| crystal | case | functional | remark | initial-state In 1s binding-energy shift (relative to its element's mean in the defect-free film) [eV] | initial-state In 1s binding-energy shift (relative to the same atom without the defect) [eV] |
|---|---|---|---|---|---|
| amorphous In-Ga-O with In:Ga = 1:1 | In atom (bonded to 5 O; 3.47 Å from the defect) at an O vacancy (charge 0; the missing O was bonded to 3 Ga; nearest metals Ga at 1.5 Å, Ga at 1.7 Å, Ga at 2.5 Å, In at 3.0 Å and Ga at 3.3 Å) | r2SCAN | not checked against measurements; a learned potential made the glass; with the core hole its sign may differ | 0.07 | -0.02 |
| amorphous multicomponent oxide with In, Ga and Zn cations in a mole ratio of 10:1:1 | In atom (with a share of the trapped electrons; neighbours O at 2.12, 2.19, 2.20, 2.23 and 2.29 Å; nearest metal Zn at 3.06 Å; 2.15 Å from the defect) at an O vacancy (charge 0; the missing O was bonded to 2 In and 1 Ga; nearest metals Ga at 1.8 Å, In at 2.1 Å, In at 2.6 Å, In at 3.1 Å and In at 3.2 Å) | r2SCAN | not checked against measurements; a learned potential made the glass; it may ionize in a larger cell; with the core hole its sign may differ | 0.24 | 0.38 |
| amorphous In-Zn-O with In:Zn = 1:2 | In atom (with a share of the trapped electrons; neighbours O at 2.20, 2.21 and 2.23 Å; H at 2.44 Å; nearest metal In at 2.96 Å; 1.91 Å from the defect) at an O vacancy holding one H (charge -1; as H on metal; the missing O was bonded to 4 In; nearest metals In at 1.9 Å, In at 2.2 Å, In at 2.3 Å, In at 2.7 Å and Zn at 2.9 Å) | r2SCAN | not checked against measurements; a learned potential made the glass; it may ionize in a larger cell; metals trap two of the electrons, and in HSE06 such forms are almost never as stable as charge +1; without the cell's charged background, about 0.2 eV higher per unit of positive charge; with the core hole its sign may differ | 0.40 | -0.03 |
| amorphous In-Zn oxide (In:Zn = 1:5) | In atom (bonded to 5 O; 3.71 Å from the defect) at an O vacancy holding two H (charge 0; as two H on metals; the missing O was bonded to 3 In; nearest metals In at 2.0 Å, In at 2.3 Å, In at 2.8 Å, Zn at 3.5 Å and Zn at 3.6 Å) | r2SCAN | not checked against measurements; a learned potential made the glass; with the core hole its sign may differ | -0.20 | -0.07 |
| non-crystalline In2O3 | In atom (with a share of the trapped electrons; neighbours O at 2.11, 2.20, 2.21 and 2.22 Å; nearest metal In at 3.11 Å; 1.69 Å from the defect) at an O vacancy (charge 0; the missing O was bonded to 3 In; nearest metals In at 1.7 Å, In at 2.0 Å, In at 2.6 Å, In at 3.8 Å and In at 3.8 Å) | r2SCAN | not checked against measurements; a learned potential made the glass; it may ionize in a larger cell; with the core hole its sign may differ | 0.37 | 0.66 |
| amorphous multicomponent oxide with In, Ga and Zn cations in a mole ratio of 4:2:3 | In atom (bonded to 5 O; 3.91 Å from the defect) at interstitial H (charge -1; as H on metal; nearest metals In at 1.8 Å, Ga at 2.3 Å, Ga at 2.7 Å, Zn at 2.8 Å and Zn at 3.0 Å) | r2SCAN | not checked against measurements; a learned potential made the glass; usually not the lowest form at this charge; without the cell's charged background, about 0.2 eV higher per unit of positive charge; with the core hole its sign may differ | 0.23 | 0.13 |
| amorphous multicomponent oxide with In, Ga and Zn cations in a mole ratio of 3:1:2 | In atom (bonded to 5 O; to 6 O without the defect; 2.40 Å from the defect) at an O vacancy (charge +2; the missing O was bonded to 2 In and 1 Ga; nearest metals In at 2.3 Å, In at 2.4 Å, Ga at 2.6 Å, Zn at 3.4 Å and Ga at 3.5 Å) | r2SCAN | not checked against measurements; a learned potential made the glass; without the cell's charged background, about 0.2 eV higher per unit of positive charge; with the core hole its sign may differ | -0.30 | 0.12 |
| amorphous In-Ga-Zn oxide (In:Ga:Zn = 2:2:1) | In atom (bonded to 6 O; 3.56 Å from the defect) at interstitial H (charge -1; as a hydroxyl; nearest metals Ga at 2.7 Å, Zn at 2.7 Å, In at 2.9 Å, In at 2.9 Å and In at 3.1 Å) | r2SCAN | not checked against measurements; a learned potential made the glass; metals trap two of the electrons, and in HSE06 such forms are almost never as stable as charge +1; without the cell's charged background, about 0.2 eV higher per unit of positive charge; with the core hole its sign may differ | 0.40 | 0.39 |
| amorphous InGaZnO4 of low density (4.75 g/cm³) | In atom (bonded to 5 O; 3.21 Å from the defect) at interstitial H (charge -1; as H on metal; nearest metals Ga at 1.6 Å, In at 2.3 Å, Zn at 2.7 Å, Ga at 3.0 Å and Ga at 3.0 Å) | r2SCAN | not checked against measurements; a learned potential made the glass; usually not the lowest form at this charge; includes a lasting rearrangement of the glass; without the cell's charged background, about 0.2 eV higher per unit of positive charge; with the core hole its sign may differ | -0.14 | -0.12 |
| amorphous In-Ga-Zn oxide (In:Ga:Zn = 4:1:1) | In atom (bonded to 5 O; 2.65 Å from the defect) at interstitial H (charge +1; as a hydroxyl; nearest metals Zn at 2.5 Å, In at 2.6 Å, Ga at 2.6 Å, In at 2.7 Å and In at 3.0 Å) | r2SCAN | not checked against measurements; a learned potential made the glass; without the cell's charged background, about 0.2 eV higher per unit of positive charge; with the core hole its sign may differ | -0.13 | -0.14 |
| amorphous multicomponent oxide with In, Ga and Zn cations in a mole ratio of 3:1:1 | In atom (bonded to 6 O; 3.34 Å from the defect) at interstitial H (charge +1; as a hydroxyl; nearest metals In at 2.4 Å, In at 2.5 Å, In at 2.6 Å, Ga at 3.1 Å and In at 3.1 Å) | r2SCAN | not checked against measurements; a learned potential made the glass; without the cell's charged background, about 0.2 eV higher per unit of positive charge; with the core hole its sign may differ | -0.14 | 0.08 |
| amorphous In-Zn-O with In:Zn = 1:3 | In atom (bonded to 6 O; to 5 O without the defect; 2.68 Å from the defect) at interstitial H (charge -1; as a hydroxyl; nearest metals Zn at 2.3 Å, Zn at 2.4 Å, In at 2.7 Å, Zn at 2.7 Å and Zn at 2.8 Å) | r2SCAN | not checked against measurements; a learned potential made the glass; it may ionize in a larger cell; metals trap two of the electrons, and in HSE06 such forms are almost never as stable as charge +1; without the cell's charged background, about 0.2 eV higher per unit of positive charge; with the core hole its sign may differ | -0.27 | -0.23 |
| amorphous multicomponent oxide with In, Ga and Zn cations in a mole ratio of 5:1:6 | In atom (bonded to 5 O; 3.77 Å from the defect) at interstitial H (charge -1; as H on metal; nearest metals In at 2.1 Å, In at 2.2 Å, In at 2.2 Å, In at 2.9 Å and Zn at 2.9 Å) | r2SCAN | not checked against measurements; a learned potential made the glass; usually not the lowest form at this charge; without the cell's charged background, about 0.2 eV higher per unit of positive charge; with the core hole its sign may differ | 0.30 | 0.01 |
| amorphous In-Zn-O with In:Zn = 1:1 | In atom (bonded to 5 O; 3.89 Å from the defect) at interstitial H (charge -1; as a hydroxyl; nearest metals In at 2.6 Å, In at 2.7 Å, In at 2.7 Å, Zn at 2.9 Å and Zn at 3.1 Å) | r2SCAN | not checked against measurements; a learned potential made the glass; metals trap two of the electrons, and in HSE06 such forms are almost never as stable as charge +1; includes a lasting rearrangement of the glass; without the cell's charged background, about 0.2 eV higher per unit of positive charge; with the core hole its sign may differ | 0.21 | 0.39 |
| amorphous In-Ga oxide (In:Ga = 2:1) | In atom (bonded to 5 O; to 4 O without the defect; 3.97 Å from the defect) at an O vacancy holding one H (charge +1; as H on metal; the missing O was bonded to 1 In and 2 Ga; nearest metals Ga at 2.1 Å, Ga at 2.5 Å, In at 3.1 Å, Ga at 3.2 Å and Ga at 3.6 Å) | r2SCAN | not checked against measurements; a learned potential made the glass; without the cell's charged background, about 0.2 eV higher per unit of positive charge; with the core hole its sign may differ | 0.21 | 0.13 |
| amorphous In-Zn-O with In:Zn = 5:1 | In atom (bonded to 5 O; 3.59 Å from the defect) at an O vacancy (charge 0; the missing O was bonded to 1 In and 2 Zn; nearest metals In at 1.7 Å, Zn at 1.7 Å, Zn at 2.6 Å, In at 3.5 Å and In at 3.6 Å) | r2SCAN | not checked against measurements; a learned potential made the glass; with the core hole its sign may differ | 0.19 | 0.15 |